DFT-PBEsol predicts that trigonal Co1 Ni1 Pt1 (P3m1, #156) ([11-20] axis strained by +1.5%, remaining dimensions unchanged) has a density of states within about 0.2 eV of the Fermi level of 1.190 states/eV per atom, a mean Fermi velocity of 3.223 10⁵ m/s, a spin polarisation near the Fermi level of -70.38 %, a largest spin moment on one atom of 1.814 μB, an energy relative to the unstrained cell of 3.615 meV/atom and a uniaxial stress, positive in tension of 6.143 GPa.
DFT-PBE gives trigonal Al1 Cu2 In1 O4 (P-3m1, #164) a shear modulus (Hill average) of 47.61 GPa, a Young's modulus (Hill average) of 128.7 GPa, an elastic constant C11 of 197.6 GPa, an elastic constant C13 of 95.66 GPa and an elastic constant C33 of 397.4 GPa.